Computed values

Formula, Space group, Functional, Remark, Bulk elastic modulus [GPa]
CaMg2Ni2, I4/mmm, HSE, -, 59
La2NiGaC, P4/mmm, PET-OMat-S (machine-learned potential), -, 80
Ta6MoRh, Cmmm, PET-MAD-S 1.6 (machine-learned potential), -, 167
Ti2TaAl3, Cmmm, GGA-PBEsol, -, 135
Na2PtI2Br4, P-1, rVV10, -, 18
K2ThSb2, P-3m1, GGA-PBEsol, -, 19
SrLa2Zn3, P4/mmm, PET-MAD-S 1.6 (machine-learned potential), -, 38
Li2ZrP2, P-3m1, PET-OMat-S (machine-learned potential), -, 66
SrSiAs2, I-42d, GGA-PBEsol, -, 49
Li3LuBr6, R3, GGA-PBEsol, -, 24
Hf2IrSi2, Immm, SevenNet-0 (machine-learned potential), -, 180
In2GaAlSb4, Pmm2, PET-MAD-S 1.6 (machine-learned potential), -, 46
Zn2SnSiP4, I-4, GGA-PBEsol, -, 82
W4C3, Cmmm, GGA-PBEsol, -, 380
CsBrF2, P63/mmc, BLYP, doubtful: it relaxed to a cell whose proportions differ from the given one's by over 8%, 12
Mo3Pb, Pm-3n, HSE, -, 231
Ba3MgO, Pm-3m, GGA-PBEsol, -, 30
GaBiO4, Cmmm, r²SCAN, -, 184
LiCuP2, C2/m, GGA-PBEsol, -, 40
TiMo2, Cmmm, EAM (force field), -, 201
HfZrSb, C2/c, GGA-PBEsol, -, 121
In2Ga3As4Bi, I-4m2, GGA-PBEsol, -, 56
Al4N3P, I-42m, MACE-MPA-0 (machine-learned potential), -, 155
Al2Se5, C2/m, HSE06+D3(BJ), -, 27
Na2HgSnS4, I-4, r²SCAN, -, 31
MoPb2, I4/mcm, PET-OMat-S (machine-learned potential), -, 91
HfTiZn, P4/nmm, GGA-PBEsol, -, 120
Hf2MoRu, P4/mmm, GGA-PBEsol, -, 192
Y2NiAg, Amm2, GGA-PBEsol, -, 78
Cs4BeAs2, R-3m, HSE, -, 13
V2PdSi2, Immm, GGA-PBEsol, -, 193
VCu5, Cmmm, MACE-MPA-0 (machine-learned potential), not the ground state, 128